With HSE06, we obtain for AuI2Tl (C2/m) a volume of 48.1 Å³/atom.
Calculations on Cl4I2PtTl2 (I4/mmm) with r2SCAN+rVV10 yield a density of 6.31 g/cm³ and a cohesive energy of 2.93 eV/atom.
Calculations on LiN2Nb (Fdd2) with r2SCAN, harmonic yield a lowest optical phonon at Γ (negative if imaginary) by r2SCAN of -62 cm⁻¹, a highest phonon at Γ without the LO shift by r2SCAN of 656 cm⁻¹, a lowest phonon among the waves that double the cell (negative if imaginary) by r2SCAN of 9 cm⁻¹, a most imaginary phonon (negative, or 0 if there is none) by r2SCAN of -62 cm⁻¹ and a top of the phonon spectrum by r2SCAN of 836 cm⁻¹.
Calculations on F6MoNaTl2 (Fm-3m) with r2SCAN+U (remark: the magnetic order is undecided) yield a net magnetic moment of 0.30 μB/atom.
With r2SCAN+rVV10, we obtain for RbCo2TeO6 (C2) a largest atomic moment of 2.55 μB, a magnetisation of 0.00 T and a lead of parallel spins over the best other order of -1 meV per magnetic atom.
With r2SCAN, we obtain for F12Li2Pd5 (R-3) a density of 5.30 g/cm³, an energy above competing phases of 43 meV/atom and a cohesive energy of 3.54 eV/atom.
Calculations on Li7N2F (R-3m) with HSE06 yield a net magnetic moment of 0.00 μB/atom.
Calculations on Ho5CdIO12 (P1) with PBE yield a volume of 13.8 Å³/atom.
With r2SCAN, we obtain for V3Fe2B14 (R-3m) a density of 4.88 g/cm³, an energy above competing phases of 69 meV/atom, a cohesive energy of 6.15 eV/atom and a states at Fermi level of 0.25 per eV per atom.
With HSE06, we obtain for CMn2N2S (P-6m2) a computed band gap of 2.72 eV.
Calculations on CsSe3Ta (Pna21) with r2SCAN+rVV10 yield a net magnetic moment of 0.00 μB/atom.
With r2SCAN+rVV10, we obtain for CuF4 (Fdd2) a spin polarisation of a current along its best direction of 0.0 %, a largest altermagnetic splitting of 0.00 eV, a mean altermagnetic splitting of 0.000 eV and a lead of the best altermagnetic order over the best other of -6.7 meV per magnetic atom.
With r2SCAN, we obtain for CrF6Pd (P-1) a net magnetic moment of 0.00 μB/atom.
With r2SCAN+rVV10, we obtain for F4O4OsTh (F-43m) a volume of 28.7 Å³/atom.
Calculations on LaIrI (P-3m1) with HSE06+D3 yield a net magnetic moment of 0.00 μB/atom.
With r2SCAN, we obtain for zirconium sulfocarbide MAX phase (P63/mmc) a net magnetic moment of 0.00 μB/atom.
With PBE, we obtain for Ti5Si3 (P63/mcm) a density of 4.34 g/cm³, an energy above competing phases of -37 meV/atom, a cohesive energy of 5.78 eV/atom and a states at Fermi level of 0.55 per eV per atom. When it is measured, the density is 4.32 g/cm³ (hexagonal, theoretical density).
Calculations on B8MgY (Cmmm) with r2SCAN yield a shear modulus of 100 GPa and a Young's modulus of 249 GPa.
Calculations on Al2CrLi3O6 (C2/m) with r2SCAN yield a volume of 8.2 Å³/atom.
Calculations on Fe4KO12Pa3 (Amm2) with r2SCAN+U yield a net magnetic moment of 0.00 μB/atom.
Calculations on α-hafnium metal with PBE yield a density of 13.15 g/cm³, an energy above competing phases of 0 meV/atom, a cohesive energy of 6.41 eV/atom and a states at Fermi level of 0.72 per eV per atom. Experiment gives it a density of 13.3 g/cm³ (α) and a cohesive energy of 618.4 kJ/mol, or 6.409 eV per atom (sublimation enthalpy to atoms).
Calculations on CaCs2Sn4 (Cmcm) with PBE yield a density of 3.82 g/cm³, an energy above competing phases of 75 meV/atom and a cohesive energy of 2.61 eV/atom.
With r2SCAN+rVV10, we obtain for Al2RbTaTe6 (P1) a density of 5.03 g/cm³, an energy above competing phases of 116 meV/atom and a cohesive energy of 3.70 eV/atom.
With r2SCAN+U, we obtain for CoF6K2Pd (P4/m) a net magnetic moment of 0.00 μB/atom.